Task: estimate the PBEsol result for the amorphous phase of Rh$_{20}$Si$_{80}$ (melt-quenched) (remark: a learned potential made the glass).
Answer: density of states at the Fermi level 0.29 states/(eV atom)